Calculated properties

Compound  Symmetry  Case  Functional  50% thermal conductivity accumulation frequency [cm^-1]  90% thermal conductivity accumulation frequency [cm^-1]
monoclinic Sr3P3N7  P2/c  300 K  r²SCAN  61  431